First-principles data

zincite (zinc oxide), Cr_{Zn} center, q = +1, 3 unpaired spins | GGA-PBEsol (remark: the force constants are rough; sensitive to a small gap between the defect's levels) | Cr self-force constant along the softest principal axis 18.4 eV/Å² | intermediate principal on-site spring constant k_mid of chromium 18.7 eV/Å² | on-site force constant of Cr along the stiffest direction 22.3 eV/Å²